First-principles data

Al5Ni (P-3m1, trigonal) was studied in OFR2, where its DOS near EF (about ±0.2 eV) equals 0.387 states/eV per atom.
Within rMS-RPBEl, Pd3Zn (P-6m2) is found to have a DOS near EF (about ±0.2 eV) of 0.956 states/eV per atom and a mean Fermi speed of 3.636 10⁵ m/s.
Nb2HfSi2C5 (P3m1, trigonal) was studied in r2SCAN+D3(BJ)-ATM, where its DOS near EF (about ±0.2 eV) equals 0.330 states/eV per atom.
Within LDA, ordered W0.5Mo1.5Ta (Cmm2, orthorhombic) is found to have a DOS near EF (about ±0.2 eV) of 0.550 states/eV per atom.
NiAs-type niobium monosulfide (P63/mmc, hexagonal) (ε_biax = +3% in the (10-10) plane) was studied in HSE06, where its DOS near EF (about ±0.2 eV) equals 0.577 states/eV per atom, its mean Fermi speed equals 6.326 10⁵ m/s, its strain energy per atom equals 28.53 meV per atom and its average in-plane stress (σxx + σyy)/2 (tensile > 0) equals 9.623 GPa.
Within r²SCAN, LaAgN (P4/nmm) is found to have a DOS near EF (about ±0.2 eV) of 0.179 states/eV per atom, a direction-averaged ωp of 3.686 eV, a free-carrier plasma energy in the ab plane of 3.960 eV, an intraband plasma energy for polarisation parallel to the c axis of 3.064 eV, a bulk resistivity × MFP, directional mean of 28.50 10⁻¹⁶ Ω m² and a bulk resistivity × MFP, basal plane of 25.36 10⁻¹⁶ Ω m².
ZnAgMg2Ba (I4mm, tetragonal) was studied in LDA, where its DOS near EF (about ±0.2 eV) equals 0.681 states/eV per atom.
WTa2SiC4 (P3m1, trigonal) (ε_biax = +0.8% in the (0001) plane) was studied in OFR2, where its DOS near EF (about ±0.2 eV) equals 0.497 states/eV per atom, its strain energy per atom equals 1.473 meV per atom and its average in-plane stress (σxx + σyy)/2 (tensile > 0) equals 2.416 GPa.